First-principles data

1. B diffusion along the Σ19 (116)[1-10] symmetric tilt grain boundary in bcc Mo: PBEsol (remark: the same calculation in r2SCAN missed its lab check) sum of migration energy along [1-10] and any defect formation energy 1.39 eV